Formula; Symmetry; Case; Theory; Remark; Result
Sr2MgAg3Bi4; No. 21; Ca_Sr, site fraction 1/6; PBEsol; -; DOS within ~0.4 eV of E_F 0.194 states/eV per atom
La2RhSn4; Amm2; (110) surface, 6.5 Å film; PET-OMat-S (machine-learned potential); -; surface energy γ 0.69 J/m2
Mo2Se3Te; No. 160; neutral V_Mo (next to 6 Se), supercell size: 24 atoms; r2SCAN+rVV10; doubtful: the moment doesn't fit the electron count, so bands are partly filled on this k-mesh; "total spin moment m_s of the cell 1.884 μB; highest spin magnetic moment among all atomic sites 0.348 μB"
Zr5Sb3Se; No. 193; -; r2SCAN; -; "a 8.559 Å; lattice constant c 6.114 Å"
BaAlBO3F2; No. 176; neutral V_F, 48-atom supercell, referenced to the pure elements; SOGGA11; doubtful: it includes the strain energy of another functional's geometry; E_f 5.87 eV
ScNiAlO4; No. 74; neutral V_O (2-fold site), supercell size: 28 atoms; PBEsol; not the ground state; "total spin moment m_s of the cell 6.031 μB; highest spin magnetic moment among all atomic sites 1.494 μB"
NaAcTe2; No. 166; (11-20) face, film thickness 4.7 Å; r2SCAN; -; EA 2.36 eV
MgScPtAu; No. 216; (110) face, film thickness 11.5 Å; HSE06; -; WF 3.91 eV
NaAgCl6; No. 2; neutral Li_i, supercell size: 32 atoms; LDA; -; "total spin moment m_s of the cell 0.934 μB; highest spin magnetic moment among all atomic sites 0.188 μB"
RhPdZnAl; No. 99; Ag_Rh, site fraction 1/8; r2SCAN; doubtful: the cell may not be fully relaxed; "a 3.033 Å; lattice constant c 5.981 Å"
SrNbO3; No. 167; -; r2SCAN; -; DOS within ~0.2 eV of E_F 0.271 states/eV per atom
Y8Sn5Bi; No. 82; neutral V_Sn (site 2 of 2), supercell size: 28 atoms; LDA; -; DOS within ~0.4 eV of E_F 0.832 states/eV per atom
Ti5MoCo4; No. 123; neutral V_Ti (site 2 of 3), supercell size: 40 atoms; HISS; -; DOS within ~0.4 eV of E_F 0.547 states/eV per atom
Cu2CdO4; No. 88; In_Cd, site fraction 1/4; PET-OMAD-S+D3(BJ) (machine-learned potential); -; energy of substitution -1.96 eV
ZrFe6P4; No. 187; neutral Fe_P (9-fold site), supercell size: 33 atoms; PBEsol+DMFT; -; "largest persistent d-electron local moment in the paramagnet 0.274 μB; highest instantaneous on-site magnetic moment of the d electrons 1.775 μB"
Si13C; No. 44; neutral V_Si (site 1 of 7), 28-atom supercell, C-rich conditions; HSE06; doubtful: it includes the strain energy of another functional's geometry; E_f 2.89 eV
Mg2Pb6Te5SSe2; P1; -; MACE-MPA-0 (machine-learned potential); -; E_form -0.58 eV per atom
Hf3ZrC2Sn2; No. 156; -; PET-MAD-S 1.6 (machine-learned potential); -; B_0 117 GPa
Cd3S2Se; No. 43; (010) face, film thickness 6.3 Å; HSE12; -; EA 3.66 eV
In2Te2S3; No. 12; -; LDA; doubtful: it includes the strain energy of another functional's geometry; energy of mixing ΔE_mix (reference states: In2Te5 and In2S5, both in space group C2/m) -26.80 meV per atom
In4Al2P5Sb; No. 1; Si_P (site 5 of 5), site fraction 1/10; PBEsol; doubtful: the k-mesh, or the interpolation on it, may be too coarse; "total spin moment m_s of the cell 0.330 μB; highest spin magnetic moment among all atomic sites 0.070 μB"
Ti2IrGe2; No. 12; -; PBEsol; -; DOS within ~0.4 eV of E_F 0.657 states/eV per atom
Mg5Rh4Ga2; P-1; -; r2SCAN; -; DOS within ~0.4 eV of E_F 0.255 states/eV per atom
Ba2Ga3Sn; No. 25; -; HSE06; -; DOS within ~0.4 eV of E_F 0.361 states/eV per atom
Nb2VGe6; No. 21; -; r2SCAN+SOC; -; DOS within ~0.4 eV of E_F 0.386 states/eV per atom
CuGa2AsTe2; No. 119; -; PBEsol; without LO-TO splitting; highest phonon wavenumber at q = 0 (without LO–TO splitting) 245 cm-1
Fr4K2I5Cl; P-3m1; -; r2SCAN; -; B_0 10 GPa
Mg3MnN3; No. 63; -; HSE06; -; "theoretical max. energy gap near E_F 1.704 eV; theoretical energy gap between occupied and unoccupied states 1.704 eV; highest spin magnetic moment among all atomic sites 1.844 μB"
NiGaSi2O6; No. 146; -; HSE12; -; theoretical band gap 0.00 eV
NiAs-type NbS; P63/mmc; (10-10) surface, 14.1 Å film; r2SCAN+D3(BJ)-ATM; -; WF 4.15 eV
Nb2Fe; No. 140; Co_Fe, site fraction 1/8; r2SCAN; -; energy of substitution -0.67 eV
CsCdBiBr6; P312; In substituting for Cd, 1 in 6; PBEsol; -; "total spin moment m_s of the cell 1 μB; highest spin magnetic moment among all atomic sites 0.362 μB"